Calculated properties

P-type conduction in tetragonal NbO(PO4) was studied in r2SCAN + spin-orbit coupling, where its thermopower S with 1e+18 carriers/cm³ at room temperature equals 751 μV/K, its thermopower S with 1e+19 carriers/cm³ at room temperature equals 553 μV/K, its thermopower S with 1e+20 carriers/cm³ at room temperature equals 356 μV/K and its thermopower S with 1e+21 carriers/cm³ at room temperature equals 167 μV/K. Within HSE06 + spin-orbit coupling, electron transport in In2SiF6 (Fmmm) is found to have a thermopower S with 1e+18 carriers/cm³ at room temperature of -516 μV/K, a thermopower S with 1e+19 carriers/cm³ at room temperature of -320 μV/K, a thermopower S with 1e+20 carriers/cm³ at room temperature of -142 μV/K and a thermopower S with 1e+21 carriers/cm³ at room temperature of -37 μV/K. Within r2SCAN + spin-orbit coupling, p-type conduction in InAlO3 (R-3) is found to have a thermopower S with 1e+18 carriers/cm³ at room temperature of 758 μV/K, a thermopower S with 1e+19 carriers/cm³ at room temperature of 560 μV/K, a thermopower S with 1e+20 carriers/cm³ at room temperature of 363 μV/K and a thermopower S with 1e+21 carriers/cm³ at room temperature of 173 μV/K. Within r2SCAN + spin-orbit coupling, electrons in Mg3CrN4 (Pmn21) is found to have a thermopower S with 1e+18 carriers/cm³ at room temperature of -733 μV/K, a thermopower S with 1e+19 carriers/cm³ at room temperature of -535 μV/K, a thermopower S with 1e+20 carriers/cm³ at room temperature of -338 μV/K and a thermopower S with 1e+21 carriers/cm³ at room temperature of -150 μV/K.